Simulation summary

a-InGaZnO (In:Ga:Zn = 10:1:1), In atom (bonded to 5 O; 3.57 Å from the defect) at an O vacancy (charge +2; the missing O was bonded to 2 In and 1 Zn; nearest metals In at 2.4 Å, Zn at 2.5 Å, In at 2.6 Å, In at 3.3 Å and In at 3.6 Å) by r2SCAN (remark: such values missed their lab check, which had only other elements; a learned potential made the glass; the structure isn't a minimum in HSE06; includes a lasting rearrangement of the glass) -> quadrupole coupling C_Q of ¹¹⁵In -245 MHz, field-gradient asymmetry η 0.27
NiSi2 [Fm-3m], O interstitial migration, under 1 bar of O2, as if the solution stayed dilute and no compound formed by PBEsol + harmonic transition-state theory on rescaled r²SCAN geometries and vibrations (remark: not checked against measurements; beyond the dilute limit, so only a formal value) -> log10 of the permeability in atoms/(m s) (100 °C) 21.3, log10 of the permeability in atoms/(m s) (400 °C) 19.9, log10 of the permeability in atoms/(m s) (800 °C) 19.4